Calculated properties

Ru(0001)-(2×2) with 0.25 ML of O in hcp sites, N atom (in C4H12N2Si; bonded to 2 C and Si) of reacted SiH2(NMe2)2 (split into C4H12N2Si (on O and Ru) and 2 × H (on Ru)), θ = 0.99 nm⁻²
functional: r2SCAN ΔSCF on r2SCAN+rVV10 geometries
remark: its lab check passed, but had no case like this; other products may be lower
E_B(N 1s) (E_F = 0, calibrated to one experimental line): 398.02 eV